DFT results

crystal	symmetry	method	result
WSb2O6	P21	r²SCAN	average Bader volume per W atom 8.9 Å^3; average Bader volume per Sb atom 19.1 Å^3; average Bader volume per O atom 13.6 Å^3
K2MgSnBr6	P21/c, monoclinic	r2SCAN+rVV10	average Bader volume per K atom 21.6 Å^3; average Bader volume per Mg atom 6.0 Å^3; average Bader volume per Sn atom 23.1 Å^3; average Bader volume per Br atom 39.7 Å^3
Nb3Fe8Pt	P3m1, trigonal	r²SCAN	average Bader volume per Nb atom 14.4 Å^3; average Bader volume per Fe atom 12.2 Å^3; average Bader volume per Pt atom 20.0 Å^3
Ni5Ir2Ga	Fmmm, orthorhombic	r²SCAN	average Bader volume per Ni atom 10.6 Å^3; average Bader volume per Ir atom 15.9 Å^3; average Bader volume per Ga atom 11.2 Å^3
Nb4V2Mo3	P-3m1, trigonal	r²SCAN	average Bader volume per Nb atom 16.2 Å^3; average Bader volume per V atom 12.5 Å^3; average Bader volume per Mo atom 18.6 Å^3
Y6ScSe8	Fm-3m, cubic	r2SCAN+rVV10	average Bader volume per Y atom 15.7 Å^3; average Bader volume per Sc atom 11.7 Å^3; average Bader volume per Se atom 32.9 Å^3
MgNi4CoO8	P-1, triclinic	r2SCAN+U	average Bader volume per Mg atom 4.5 Å^3; average Bader volume per Ni atom 8.2 Å^3; average Bader volume per Co atom 6.6 Å^3; average Bader volume per O atom 11.9 Å^3
Pb5S2I6	C2/m, monoclinic	r2SCAN+rVV10	average Bader volume per Pb atom 26.8 Å^3; average Bader volume per S atom 26.8 Å^3; average Bader volume per I atom 46.2 Å^3
CeUCl6	P-6	r2SCAN+U	average Bader volume per Ce atom 19.0 Å^3; average Bader volume per U atom 20.4 Å^3; average Bader volume per Cl atom 27.3 Å^3
CuTiPS5	P-1, triclinic	r2SCAN+rVV10	average Bader volume per Cu atom 13.0 Å^3; average Bader volume per Ti atom 8.8 Å^3; average Bader volume per P atom 10.1 Å^3; average Bader volume per S atom 26.6 Å^3
K3Mo2O7Br	P63/mmc, hexagonal	r²SCAN	average Bader volume per K atom 19.8 Å^3; average Bader volume per Mo atom 11.0 Å^3; average Bader volume per O atom 17.4 Å^3; average Bader volume per Br atom 40.0 Å^3
CaFe2(PO4)2	C2/c, monoclinic	r2SCAN+U	average Bader volume per Ca atom 12.2 Å^3; average Bader volume per Fe atom 10.6 Å^3; average Bader volume per P atom 2.8 Å^3; average Bader volume per O atom 15.1 Å^3